First-principles data

crystal	space group	theory	remark	net spin moment [Bohr magnetons per atom]
CeAs5	P21/m	r2SCAN	the magnetic order is undecided	0.00
Li2MnO2	I212121	r2SCAN	-	0.00
Ca$_{2}$RbCsF$_{6}$	Fm$\bar{3}$m	r2SCAN0	-	0.00
V$_{2}$Cr$_{3}$O$_{10}$	P2$_{1}$/c	r2SCAN+U	-	0.53
VCs$_{2}$P$_{2}$	Ibam	HSE06	-	0.00
RhOs$_{4}$Ta$_{4}$	P4/mmm	PBE	-	0.00
tetragonal SrTiO3	I4/mcm	r2SCAN	-	0.00
Cs3RbSrCl6	R-3c	r2SCAN+rVV10	-	0.00
Be$_{2}$MgN$_{2}$	P$\bar{3}$m1	r2SCANh	-	0.00
PdBa$_{3}$Li	P6$_{3}$/mmc	r2SCAN+rVV10	-	0.00
TmMn2Ge2	I4/mmm	r2SCAN	4f moments left out	0.00
Hf2ReIr	Fm-3m	r2SCAN	-	0.00